Calculated properties

With r2SCAN+SOC, we obtain for MoWNb (I4mm, tetragonal) an average DOS within approximately ±0.2 eV of the Fermi level of 0.395 states/eV per atom and a Fermi-surface average of vF of 7.882 10⁵ m/s.
Calculations on the (11-20) surface of Sr2PdAl (R3m) (17.4 Å film) with HSE yield an average DOS within approximately ±0.2 eV of the Fermi level of 0.627 states/eV per atom.
Calculations on Rh₂MnSc (Fm3̄m, cubic) with HSE yield an average DOS within approximately ±0.2 eV of the Fermi level of 0.328 states/eV per atom, a spin polarisation near the Fermi level of -11.31 % and a largest local magnetic moment (spin contribution) of 4.251 μ_B.
With WC, we obtain for a (110) film of ZnAu₂Ni (about 8 Å thick, with silver in place of the outermost gold) an average DOS within approximately ±0.2 eV of the Fermi level of 0.505 states/eV per atom.
Calculations on a (101)-oriented surface of Cu₂SiSe₄ (I4̄2m, tetragonal) (14.2 Å thick film) with vdW-DF3-opt1 yield an average DOS within approximately ±0.2 eV of the Fermi level of 0.732 states/eV per atom.
Calculations on a (001) film of InAuLa (around 12 Å in thickness, indices relative to the ordered structure's axes, outermost La exchanged for Sr) with r²SCAN yield an average DOS within approximately ±0.2 eV of the Fermi level of 0.681 states/eV per atom.
With GGA-PBEsol, we obtain for a (110)-oriented surface of Al₂RhTa (P4/mmm, tetragonal) (4.1 Å thick film) (remark: doubtful) an average DOS within approximately ±0.2 eV of the Fermi level of 0.611 states/eV per atom.
With rev-vdW-DF2, we obtain for a (100)-oriented surface of BiInMg₂ (Pmmn, orthorhombic) (13.3 Å thick film) (remark: doubtful: the cells may differ in a second way, such as a distortion that only some of them made, so their differences needn't come from the stated change) an average DOS within approximately ±0.2 eV of the Fermi level of 0.486 states/eV per atom.
With rMS-RPBEl, we obtain for the (101) surface of Sr4Mg5La (P4/mmm) (12.0 Å film) an average DOS within approximately ±0.2 eV of the Fermi level of 1.037 states/eV per atom.
Calculations on a (110)-oriented surface of CuPd₃Pt₂ (P4/mmm, tetragonal) (7.8 Å thick film) with r²SCAN yield an average DOS within approximately ±0.2 eV of the Fermi level of 1.358 states/eV per atom.
With r2SCAN+SOC, we obtain for a (010)-oriented surface of MoZrSi (Pnma, orthorhombic) (3.5 Å thick film) an average DOS within approximately ±0.2 eV of the Fermi level of 0.683 states/eV per atom.
Calculations on a (112̄0)-oriented surface of Co₃MoSi₅ (P3m1, trigonal) (5.7 Å thick film) with GGA-PBEsol yield an average DOS within approximately ±0.2 eV of the Fermi level of 0.593 states/eV per atom.
Calculations on a (101̄0)-oriented surface of Ni₃Sr₂ (P3̄m1, trigonal) (14.0 Å thick film) with r²SCAN yield an average DOS within approximately ±0.2 eV of the Fermi level of 1.022 states/eV per atom.
Calculations on a (101̄0)-oriented surface of AlCu₂Ba (P6₃/mmc, hexagonal) (11.1 Å thick film) with GGA-PBEsol (remark: doubtful) yield an average DOS within approximately ±0.2 eV of the Fermi level of 0.512 states/eV per atom.
Calculations on the (101) surface of Nb4WGe3 (I4/mcm) (11.4 Å film) with r2SCAN+SOC yield an average DOS within approximately ±0.2 eV of the Fermi level of 0.464 states/eV per atom.
With HISS, we obtain for the (110) surface of SrMg4 (I4/m) (5.1 Å film) an average DOS within approximately ±0.2 eV of the Fermi level of 0.497 states/eV per atom.
With rVV10, we obtain for a sheet of PtHfSe₂Te₂ (Cm, monoclinic) (2L) an average DOS within approximately ±0.2 eV of the Fermi level of 0.204 states/eV per atom.
With r2SCAN+rVV10, we obtain for a (101̄0)-oriented surface of Sn₄CuAuNi₂ (P3̄m1, trigonal) (3.5 Å thick film) an average DOS within approximately ±0.2 eV of the Fermi level of 0.605 states/eV per atom.
Calculations on the (010) surface of Ca3Zn (Pnma) (9.9 Å film) with GGA-PBEsol yield an average DOS within approximately ±0.2 eV of the Fermi level of 1.149 states/eV per atom.
Calculations on a (100)-oriented surface of Zn₃CaGe₂ (C2/m, monoclinic) (14.4 Å thick film) with vdW-DF3-opt2 yield an average DOS within approximately ±0.2 eV of the Fermi level of 0.330 states/eV per atom.
With r²SCAN, we obtain for a (110)-oriented surface of TaTi₂Sb (P4/mmm, tetragonal) (7.3 Å thick film) an average DOS within approximately ±0.2 eV of the Fermi level of 1.096 states/eV per atom.
Calculations on a (110) film of Ag₂CaSr (about 11 Å thick, with magnesium in place of the outermost calcium) with r²SCAN (remark: doubtful) yield an average DOS within approximately ±0.2 eV of the Fermi level of 0.491 states/eV per atom.
With GGA-PBEsol, we obtain for the (110) surface of Zr3Nb2N5 (C2/m) (12.0 Å film) an average DOS within approximately ±0.2 eV of the Fermi level of 0.369 states/eV per atom.
With r2SCAN+D3(BJ)-ATM, we obtain for a (112̄0)-oriented surface of SnCuZr (P6₃mc, hexagonal) (8.8 Å thick film) an average DOS within approximately ±0.2 eV of the Fermi level of 0.627 states/eV per atom.
With HSE, we obtain for a (100)-oriented surface of La₃GeN (P4/mbm, tetragonal) (10.5 Å thick film) an average DOS within approximately ±0.2 eV of the Fermi level of 0.634 states/eV per atom.
With GGA-PBEsol, we obtain for CuAu₂ (P6̄2m, hexagonal) an average DOS within approximately ±0.2 eV of the Fermi level of 0.296 states/eV per atom.
With HISS, we obtain for a (101̄0)-oriented surface of FeMnAs (P6̄2m, hexagonal) (16.1 Å thick film) an average DOS within approximately ±0.2 eV of the Fermi level of 0.256 states/eV per atom, a spin polarisation near the Fermi level of 17.56 % and a largest local magnetic moment (spin contribution) of 4.130 μ_B.
Calculations on a (0001)-oriented surface of SnPd₆Ca₂ (P3̄m1, trigonal) (17.9 Å thick film) with r2SCAN+D3(BJ)+SOC yield an average DOS within approximately ±0.2 eV of the Fermi level of 0.304 states/eV per atom.
Calculations on NbW3 (Fm-3m) with optB86b-vdW yield an average DOS within approximately ±0.2 eV of the Fermi level of 0.406 states/eV per atom and a Fermi-surface average of vF of 7.958 10⁵ m/s.
With r²SCAN, we obtain for a (110)-oriented surface of PtCoLa₂Ge₄ (Amm2, orthorhombic) (6.1 Å thick film) an average DOS within approximately ±0.2 eV of the Fermi level of 0.500 states/eV per atom.
Calculations on a (100)-oriented surface of NiThSi (I4₁md, tetragonal) (8.1 Å thick film) with r2SCAN+rVV10 yield an average DOS within approximately ±0.2 eV of the Fermi level of 0.759 states/eV per atom.
Calculations on a (110)-oriented surface of PtMo₄Ta₅ (P4/mmm, tetragonal) (4.6 Å thick film) with GGA-PBEsol yield an average DOS within approximately ±0.2 eV of the Fermi level of 1.102 states/eV per atom.